DFT (r2SCAN) gives an O atom (bonded to 2 In and 2 Zn at 2.06 to 2.31 Å) in amorphous InGaZnO4 (defect-free, quenched sample 8) (remark: such values missed their lab check; a learned potential made the glass) a ¹⁷O quadrupole coupling constant (C_Q) of 3.76 MHz and a quadrupole asymmetry parameter η of 0.60.